Computed values

At the PBE+U level, Ca2EuGe3O9 (P-1) shows a largest local spin magnetic moment μ_spin of 6.730 Bohr magnetons.
At the rev-vdW-DF2 level, Br2MnO2Ti (Pmm2) ((001) in-plane biaxial strain of -1%) shows a largest local spin magnetic moment μ_spin of 4.301 Bohr magnetons, a strain energy of 2.108 meV per atom and a mean in-plane normal stress in the tension-positive convention of -1.741 GPa.
At the DFT (PBE) level, Fe3NiAsP (Pmc21) shows a largest local spin magnetic moment μ_spin of 2.350 Bohr magnetons.
According to DFT (PBE), CrTlZr (P63/mmc) has a largest local spin magnetic moment μ_spin of 3.260 Bohr magnetons.
At the HSE06 hybrid DFT level, a 2D sheet of HfMoSe6Zr (remark: doubtful: the k-mesh, or the interpolation on it, may be too coarse) shows a largest local spin magnetic moment μ_spin of 2.115 Bohr magnetons.
At the DFT-LDA level, Fe2O4Pb (Cc) (applied [010]–[001] shear of +1.5%) shows a largest local spin magnetic moment μ_spin of 3.695 Bohr magnetons.
At the r2SCAN meta-GGA level, Mn2O4Sr (Pnma) shows a largest local spin magnetic moment μ_spin of 3.890 Bohr magnetons.
According to r2SCAN meta-GGA, BaCdFe4O8 (Imm2) has a largest local spin magnetic moment μ_spin of 3.840 Bohr magnetons.
According to DFT (PBE), CrFeO3 (R32) ((11-20) in-plane biaxial strain of +0.75%) has a largest local spin magnetic moment μ_spin of 3.470 Bohr magnetons, a strain energy of 0.999 meV per atom and a mean in-plane normal stress in the tension-positive convention of 2.300 GPa.
At the PBE+U level, Ni2Ga4O9 (Pbam) shows a largest local spin magnetic moment μ_spin of 1.650 Bohr magnetons.
At the r2SCAN meta-GGA level, BaMn4O9 (Pmmn) shows a largest local spin magnetic moment μ_spin of 2.950 Bohr magnetons.
At the DFT (PBE) level, Cl3MgTi (Cmcm) shows a largest local spin magnetic moment μ_spin of 2.097 Bohr magnetons.
Measurements on MnS (α, Fm-3m) find an ordered moment of 5 μB (for Mn, low temperature, neutron diffraction). At the r2SCAN meta-GGA level, MnS (R-3m) shows a largest local spin magnetic moment μ_spin of 4.272 Bohr magnetons.
At the RPBE level, MnO3Sn (R3c) (P = 2.5 GPa) shows a largest local spin magnetic moment μ_spin of 3.997 Bohr magnetons.
At the PBEsol+U level, O4TiV (Cm) ((010) in-plane biaxial strain of +2.4%) shows a largest local spin magnetic moment μ_spin of 1.050 Bohr magnetons.
According to DFT (PBE), Li2FeP2S6 (P312) (+1.5% biaxial strain in the (0001) plane, other dimensions held) has a largest local spin magnetic moment μ_spin of 3.412 Bohr magnetons.